Computed values

- 4H-SiC (space group P63mc), S on C's site next to a vacancy of C, 4H polytype, charge +1, spin 1/2, on the hexagonal site of C and the quasi-cubic site of C, about Cs symmetry, nucleus: C with 4 Si at 1.87 to 2.01 Å, 3.46 Å from the atom with the most spin, mean of 2 alike: HSE06 ¹³C hyperfine A-tensor eigenvalue closest to zero 31.1 MHz, middle principal component of the carbon-13 HFC tensor (ordered by magnitude) 31.4 MHz, largest-magnitude principal value of the ¹³C hyperfine tensor 45.1 MHz, core polarisation term of the ¹³C isotropic HFCC -4.54 MHz
- C (space group Fd-3m), Be on C's site next to a vacancy of C, charge +1, spin 1/2, about Cs symmetry, nucleus: C with 4 C at 1.53 to 1.56 Å, 5.97 Å from the atom with the most spin, mean of 2 alike: HSE06 (remark: may not be the lowest state of this charge) ¹³C hyperfine A-tensor eigenvalue closest to zero 10.5 MHz, middle principal component of the carbon-13 HFC tensor (ordered by magnitude) 10.6 MHz, largest-magnitude principal value of the ¹³C hyperfine tensor 17.8 MHz, core polarisation term of the ¹³C isotropic HFCC -2.20 MHz